crystal & space group & case & theory & remark & result \\
\hline
PtNiNb & C2/c, monoclinic & biaxial ε∥ = +1.5%, (001) plane & PET-MAD-S 1.6 (machine-learned potential) & - & energy relative to the unstrained structure 8.444 meV per atom; ⟨σ∥⟩ (tension positive) 6.121 GPa \\
Sn8AuAg & C222, orthorhombic & biaxial ε∥ = +1%, (100) plane & r2SCAN+SOC & doubtful & energy relative to the unstrained structure 1.414 meV per atom \\
kesterite SnZnCu2Se4 & - & +3% shear deformation between [110] and [001] & DFT (PBEsol) & - & energy relative to the unstrained structure 2.255 meV per atom; shearing stress (τ) 1.074 GPa \\
ZnAl2O4 spinel & Fd-3m & -1.5% uniaxial strain along [111] & mBEEF & - & energy relative to the unstrained structure 2.522 meV per atom; uniaxial normal stress (compression negative) -5.414 GPa \\